V_P near the Al2O3/InP(001) interface with In termination, 7.9 Å into the InP from interface 2, the lower cation-terminated (001) face of InP against Al2O3, at a site bonded to 4 In; TASK (remark: one site in one model; a metastable level in HSE06; the same calculation in HSE06 missed its lab check); defect transition level (+3/+2) above E_V of InP: 0.13 eV; defect transition level (+1/0) above E_V of InP: 0.90 eV; defect transition level (0/-1) above E_V of InP: 0.64 eV